Formula	Symmetry	Case	Theory	Remark	Result
hydroxylated (-111) surface of monoclinic ZrO2, with 4.5 bridging OH groups per nm²	-	reaction O-H* + MoO2Cl2 → O-MoO2Cl* + HCl at a full inhibitor layer of butanal (bound by butanal + H* → C4H9O*; 3.0 per nm²), supercell area 1.33 nm², p_gas = 10 Pa	transition-state theory on ωB97M-V//r²SCAN+rVV10	not checked against measurements; a lower path may exist; from a constrained structure, not a true saddle; other bonds change too; the top may be a constrained point on the way into the layer; with estimated vibrations	log10 of the net turnover frequency in s⁻¹ at 250 °C, neglecting competing reactions 1.7; log10 of the net turnover frequency in s⁻¹ at 400 °C, neglecting competing reactions 1.0; log10 of the net turnover frequency in s⁻¹ at 550 °C, neglecting competing reactions 0.6
aqueous [Cd(C3H4N2)(OH)(H2O)4]⁺	-	octahedral, singlet, ligand bound by 1 ring N, protonated at ring N; ligand, in any protonation state: imidazole	B3LYP-D4/C-PCM with 12 explicit outer waters	-	average distance from cadmium to the nitrogen donor in the ligand's ring 2.256 Å; average Cd–OH bond length 2.192 Å; mean Cd–O(aqua) distance 2.450 Å; number of hydrogen bonds donated to outer-sphere water molecules 9; number of H-bonds accepted by the solute from the outer waters 6
amorphous indium gallium zinc oxide with an atomic ratio of In:Ga:Zn = 2:1:1	-	In atom (neighbours O at 2.04, 2.10, 2.11 and 2.18 Å; nearest metal Zn at 2.92 Å; 2.57 Å from the defect) at an O vacancy (charge +1; the missing O was bonded to 3 In and 1 Zn; nearest metals In at 2.1 Å, Zn at 2.2 Å, In at 2.2 Å, In at 2.6 Å and Ga at 3.3 Å)	LAK on r²SCAN geometries	a learned potential made the glass; it may ionize in a larger cell; this form is never the stable one in HSE06	s-channel spin population in the atom's projector augmented-wave sphere 0.007 electrons; spin-up minus spin-down p occupancy of the atom's PAW sphere 0.000 electrons; atomic d spin population ρd within the PAW radius 0.000 electrons
zinc blende Al0.67Sc0.33N with In on 16.7% of the cation sites	-	stress-free, one quasi-random Al24Sc16In8N48 cell	r²SCAN+rVV10	not checked against measurements	total energy relative to the wurtzite structure 93.3 meV per formula unit
an isolated pair of neutral In and Ta atoms	-	lowest electronic state found, spin-unrestricted	scalar-relativistic r²SCAN	-	S² expectation value at an internuclear distance of 0.9 Å 2.02; S² expectation value at an internuclear distance of 1 Å 6.01; S² expectation value at an internuclear distance of 1.1 Å 6.01; S² expectation value at an internuclear distance of 1.2 Å 6.02; S² expectation value at an internuclear distance of 1.3 Å 6.03; S² expectation value at an internuclear distance of 1.4 Å 6.05
amorphous In-Ga-Zn oxide (In:Ga:Zn = 1:1:2)	-	In atom (neighbours O at 2.10, 2.17, 2.21, 2.21, 2.25 and 2.28 Å; nearest metal Zn at 3.01 Å), defect-free, quenched sample 6	HSE06 ΔSCF on r²SCAN geometries	not checked against measurements; a learned potential made the glass	ΔBE(In 3d) relative to the In mean in the defect-free film 0.03 eV
gaseous WFCl4⁻	-	triplet, anion of: tetrachlorofluorotungsten	PBE0-D3(BJ)//ωB97X-D3(BJ)	the singlet is spin-contaminated, so the true gap is probably about twice this	electronic energy of the singlet state with respect to the triplet state 0.31 eV
Mo(C6H6)(CO)⁻(g) → Mo(C6H6)⁻(g) + CO(g)	-	-	ωB97M-V//ωB97X-D3(BJ)	not checked against measurements	dissociation energy at 0 K 2.03 eV
rhombohedral HgTaS2	R-3m, #166	r2SCAN lattice parameters and atomic positions	r²SCAN with spin–orbit coupling	without dispersion, so weakly bound layers or chains may lie too far apart; the lattice has imaginary phonons at 295 K in one or more functionals	ballistic-limit conductance per cross-sectional area, current crossing the (0001) plane 0.160 ×10¹⁵ S/m²; ballistic-limit conductance per cross-sectional area, current crossing the (10-10) plane 0.472 ×10¹⁵ S/m²; ballistic-limit conductance per cross-sectional area, current crossing the (11-20) plane 0.466 ×10¹⁵ S/m²; ballistic-limit conductance per cross-sectional area, current crossing the (10-11) plane 0.468 ×10¹⁵ S/m²
gas-phase oxidative addition Ru(chd)(CO)2 + CH4 → RuH(CH3)(chd)(CO)2	-	chd: 1,3-cyclohexadiene	ωB97M-V//ωB97X-D3(BJ)	this method missed its lab check on transition metals' reaction enthalpies; a species has a lower, rearranged form	enthalpy change from reactants to products at 298 K 39.4 kJ/mol; ΔrG(100 °C, 1 bar) 92.8 kJ/mol; ΔrG(200 °C, 1 bar) 107.1 kJ/mol; ΔrG(300 °C, 1 bar) 121.2 kJ/mol; ΔrG(400 °C, 1 bar) 135.0 kJ/mol
β-Ga2O3	C2/m	Li on Ga's site, on the Ga site with 4 O neighbours at a mean 1.84 Å, net spin 1 μB at charge -1 and 0 μB at charge -2, in a metastable form at charge -2	r²SCAN	such values missed their lab check	ΔE_rel at q = -1, initial geometry q = -2 0.57 eV; HR factor, q = -1, starting at the q = -2 geometry 12; effective phonon energy at charge -1, -1/-2 configuration coordinate 33 meV; ΔE_rel at q = -2, initial geometry q = -1 0.73 eV; HR factor, q = -2, starting at the q = -1 geometry 14; effective phonon energy at charge -2, -1/-2 configuration coordinate 40 meV
cubic copper (Cu)	Fm-3m, #225	adsorbed atomic Se on the (111) surface, Se in an hcp hollow at the {100}-microfaceted (A) step of unreconstructed (557), coordinated to 2 step-edge Cu and 1 terrace Cu, terrace width 12.4 Å, Se spacing 7.6 Å along the step	GGA-PBEsol	not checked against measurements; on a coarse k-mesh; may be a saddle	relative energy ΔE with respect to the preferred site at the step 0.40 eV
gas-phase reaction Sn(tBu)(NMe2)3 + H2O → Sn(tBu)(NMe2)2(OH) + HNMe2	-	-	transition-state theory on PBE0-D3(BJ)	not checked against measurements; the reactants first form a complex; the barrier from the reactants' complex may be much higher	log10 of the pseudo-first-order rate coefficient (s⁻¹) at 200 °C under 100 Pa of the co-reactant 2.4; log10 of the pseudo-first-order rate coefficient (s⁻¹) at 300 °C under 100 Pa of the co-reactant 2.3; log10 of the pseudo-first-order rate coefficient (s⁻¹) at 400 °C under 100 Pa of the co-reactant 2.3
Si(111), with one H on each top Si atom, then modified (H replaced by Cl: 5.2 per nm²)	-	recoil ejection of Cl from the surface, kick along the outward normal to the Cl atom, which has 1 Cl-Si bond to the surface and is outermost, 1.15 nm² cell at 0 K	r²SCAN	Bader's method divides the host's own bonds unreliably	pre-recoil average Bader net charge of the silicon atoms bonded to it 0.55 e
hexagonal indium mononitride	-	vacancy on N's site, +3 charge state, 1 × 10²⁰ defects per cm³, excluding scattering by free carriers, isotropic average	HSE06 (partly with r²SCAN force constants) + T-matrix and Boltzmann transport	the same calculation in r2SCAN missed its lab check on dopants that give free carriers; the defect's scattering is probably a little low; a lower structure may have been missed; this charge state may not be the stable one	κ_lat(200 K) 58.2 W/(m·K); κ_lat(400 K) 36.1 W/(m·K); κ_lat(600 K) 26.9 W/(m·K)
amorphous-phase InGaZnO4	-	O atom (bonded to 1 In, 1 Ga and 2 Zn; 3.15 Å from the defect) at an O vacancy holding two H (charge +2; as one H on metal and a hydroxyl; the missing O was bonded to 1 Ga and 3 Zn; nearest metals Zn at 1.8 Å, Zn at 1.9 Å, Zn at 2.7 Å, Ga at 3.1 Å and In at 3.4 Å)	HSE06 on r²SCAN geometries	such values missed their lab check; a learned potential made the glass; the sign means little, as η is near 1	NQCC C_Q for ¹⁷O 2.10 MHz
the reaction Rh(hfac)(CO)2* → Rh(CO)2* + hfac* on Rh(211)	-	hfac: hexafluoroacetylacetonate	RPBE//rev-vdW-DF2	this method puts whole depositions too far uphill	ΔE of reaction with adsorbates at infinite separation -0.11 eV
the reaction cyclo[C(C(CH)(CH3))CHCHC(CH3)CHCH]* → cyclo[C(C(CH)(CH3))CHCHC(CH2)CHCH]* + H* on Ru(10-11)	-	-	harmonic transition-state theory on rev-vdW-DF2	this method missed its lab check on barriers	log10 of the forward rate coefficient in s⁻¹ at 200 °C 12.8; log10 of the forward rate coefficient in s⁻¹ at 300 °C 12.8; log10 of the forward rate coefficient in s⁻¹ at 400 °C 12.8; log10 of the reverse rate constant in s⁻¹ at 300 °C, per site at unit coverages 6.8
wurtzite Al0.75Sc0.25N with Ga on 8.33% of the cation sites	-	(0001) film at +2% biaxial strain, one quasi-random Al32Sc12Ga4N48 cell, uniform polarization reversal through the layered hexagonal structure	r²SCAN+rVV10	-	cell volume per cation at the saddle point 20.67 Å3; c/a ratio at the saddle point 1.343; theoretical E_gap (at the transition state) 2.13 eV
bond scission of adsorbed Al(CH3)3Cl that gives Al(CH3)3* and Cl* on cobalt (0001)	-	-	RPBE//rev-vdW-DF2	a bond is so stretched that an adsorbate may be little more than its pieces; only an estimate, as no saddle converged; a reactant or product has no intact minimum	transition-state energy relative to the adsorbed reactant 0.17 eV
gas-phase reaction Zr(OMe)3(SMe) → Zr(OMe)3 + SMe	-	-	a collision-limit estimate on ωB97M-V//PBE0-D3(BJ)	not checked against measurements	upper-bound log10 k(p→∞) at 200 °C, with k in s⁻¹ -19.7; upper-bound log10 k(p→∞) at 300 °C, with k in s⁻¹ -12.8; upper-bound log10 k(p→∞) at 400 °C, with k in s⁻¹ -8.0
aqueous cleavage of the Si-Si bond of SiH(OH)-SiH2 in the ring SiH(OH)(SiH2)4 (a cluster model of amorphous silicon) by HF2⁻	-	associative pathway, 3 additional explicit waters, etchant concentration 1 mol/L	r²SCAN-D4/SMD//B3LYP-D4	this method missed its lab check	Gibbs free energy of association of the separated reactants into the reactant complex at 25 °C 14.9 kJ/mol; activation free energy from the separated reactants to the first transition state (Si–F bond formation) at 25 °C 43.7 kJ/mol; Gibbs free energy of the first intermediate (adduct) relative to the separated reactants at 25 °C 30.5 kJ/mol; Gibbs free energy ΔG at 25 °C of the second transition state, in which the Si–Si bond breaks, referenced to infinitely separated reactants 49.0 kJ/mol; G_rel of intermediate 2 after bond scission and attachment of a new group to the center (25 °C, reference: separated reactants) 29.1 kJ/mol; ΔG‡ of TS3 (step with 2 H transfers) with respect to the separated reactants at 25 °C 30.4 kJ/mol
ZrO2 (polar orthorhombic Pca2₁) doped with Be on 3.12% of the cation sublattice and charge-balanced by vacancies on 1.56% of O sites	-	(001) film, +2% biaxial strain, one Zr31BeO63 SQS	r²SCAN+rVV10	-	mean Born charge of beryllium 1.96 e; mean Born charge of zirconium 5.35 e; mean Born charge of oxygen -2.66 e
In replacing Al near the interface of an amorphous Al2O3 layer on amorphous InGaZnO4	-	interface 1, depth 0.2 Å into a-InGaZnO4, 5 oxygen neighbors	HSE	one site in one model	net magnetic moment (spin only) in charge state 0 0.00 Bohr magnetons; distance from the In atom to its nearest bonded neighbor, O, in the 0 charge state 1.992 Å; q_IAO(In), charge state 0 1.26 e